Calculated properties

r2SCAN meta-GGA predicts that Ni₃ZnGa₂ (P4/mmm, tetragonal) has a worst-axis resistivity scaling figure of merit ρ0 × λ of 8.09 ×10⁻¹⁶ Ω m².

r2SCAN meta-GGA predicts that Ta₂NbP (Cmcm, orthorhombic) has a worst-axis resistivity scaling figure of merit ρ0 × λ of 16.8 ×10⁻¹⁶ Ω m².

r2SCAN meta-GGA predicts that Ti₂GaN (P6₃/mmc, hexagonal) has a worst-axis resistivity scaling figure of merit ρ0 × λ of 16.1 ×10⁻¹⁶ Ω m².

r2SCAN meta-GGA predicts that Li₃Mg₂PdO₆ (C2/m, monoclinic) has a worst-axis resistivity scaling figure of merit ρ0 × λ of 52.0 ×10⁻¹⁶ Ω m² and a degree of transport spin polarisation of -100 %.

r²SCAN+rVV10 gives La₂SnP (Cmcm, orthorhombic) a worst-axis resistivity scaling figure of merit ρ0 × λ of 65.7 ×10⁻¹⁶ Ω m².

r2SCAN meta-GGA predicts that Ca₂Rh₅InAs₂ (P4/mbm, tetragonal) has a worst-axis resistivity scaling figure of merit ρ0 × λ of 63.3 ×10⁻¹⁶ Ω m².

r2SCAN meta-GGA gives Y2Ni3PdSi4 (P-4m2) a worst-axis resistivity scaling figure of merit ρ0 × λ of 17.4 ×10⁻¹⁶ Ω m².

r2SCAN meta-GGA predicts that VFe₂Pd₉ (P4/mmm, tetragonal) has a worst-axis resistivity scaling figure of merit ρ0 × λ of 32.1 ×10⁻¹⁶ Ω m² and a degree of transport spin polarisation of 22 %.